[GGA-PBEsol] ZnSe, (110)-oriented film, about 12 Å thick: a = 3.987 Å, b = 5.638 Å, mean NN distance = 2.406 Å, height difference Δz between the highest and lowest atoms = 10.33 Å